DFT results

formula & symmetry & system & method & remark & result \\
\hline
WZr$_3$Si$_3$Ge & Pm & cell parameters taken from WTi$_3$Si$_3$Ge & HSE06 hybrid DFT & - & density of states N(E) averaged over approximately E$_F$ ± 0.2 eV 0.379 states/eV per atom \\
Mo$_3$In & P4/mmm & - & HSE12 & - & density of states N(E) averaged over approximately E$_F$ ± 0.2 eV 0.376 states/eV per atom; ⟨v$_F$⟩ 5.197 10⁵ m/s \\
Pt$_4$I$_5$Br$_3$ & P1 & - & DFT (PBEsol) & doubtful & m$_h$* (harmonic average over directions) 0.760 mₑ \\
HfMoPt$_4$ & Pmmm & - & optB86b-vdW & - & density of states N(E) averaged over approximately E$_F$ ± 0.2 eV 0.570 states/eV per atom \\